Calculated properties

* ullmannite-type PdSbS in P213, Ge substituting for Sb, 1 in 8: DFT (PBE) substitution energy 0.08 eV
* Bi2Mg2Ca in No. 164, Sn substituting for Bi, substituted fraction x = 1/12: DFT (PBEsol) substitution energy 0.76 eV
* Ga7AsSb6 in Cm, S substituting for Sb (site 3 of 6), 1 in 18: r2SCAN meta-GGA substitution energy 0.12 eV
* molybdenum (Mo) in No. 229, substitutional W, substituted fraction x = 1/32: rev-vdW-DF2 (remark: doubtful: it includes the strain energy of another functional's geometry) substitution energy 0.01 eV
* Pt4S3Se5 in P3m1, P substituting for S (site 1 of 3), 1 in 9: PET-OMat-S (machine-learned potential) (remark: doubtful: it includes the strain energy of another functional's geometry) substitution energy 0.28 eV
* NaLiNb2O6 in R3, Zn substituting for Na, 1 in 4: PET-OMat-S (machine-learned potential) substitution energy 1.77 eV
* Mo2WS4Se2 in No. 156, Br substituting for Se (next to 3 Mo), substituted fraction x = 1/8: DFT (PBEsol) (remark: doubtful: it includes the strain energy of another functional's geometry) substitution energy 1.11 eV
* TiMo7N8 in P3m1, C substituting for N (site 2 of 4), 1 in 16: DFT (PBE) substitution energy 0.80 eV
* delafossite silver aluminate in No. 166, In substituting for Al, substituted fraction x = 1/7: DFT (PBE) substitution energy 4.34 eV
* antifluorite lithium selenide, As substituting for Se, substituted fraction x = 1/16: r2SCAN+D4 substitution energy 3.36 eV
* WSiC2 in R3m, B substituting for Si, 1 in 7: r2SCAN meta-GGA substitution energy 1.29 eV
* ordered WS0.25Se1.75 in No. 6, I substituting for Se (site 2 of 7), substituted fraction x = 1/14: DFT-LDA (remark: doubtful: it includes the strain energy of another functional's geometry) substitution energy 1.55 eV
* 1T-HfS2 in P-3m1, I substituting for S, under -3% of biaxial strain in the (0001) plane, 1 in 18: DFT-LDA (remark: doubtful: it includes the strain energy of another functional's geometry) substitution energy 0.70 eV
* fcc cobalt, substitutional Nb, substituted fraction x = 1/27: DFT (PBE) (remark: doubtful) substitution energy 0.33 eV
* ZrHfAl4C5 in No. 8, Ge substituting for Al (site 2 of 4), substituted fraction x = 1/12: DFT (PBE) substitution energy 0.62 eV
* ZnBeO2 in No. 156, Al substituting for Zn, substituted fraction x = 1/9: DFT (PBEsol) (remark: doubtful: it includes the strain energy of another functional's geometry) substitution energy -1.90 eV